Computed values

PBEsol+SOC predicts that KGaGeS4 [I-4] has a hole mass (harmonic mean over directions) of 1.958 m_e. SOGGA11 predicts that CsNa2SbSe3S [Cm] has a hole mass (harmonic mean over directions) of 2.066 m_e.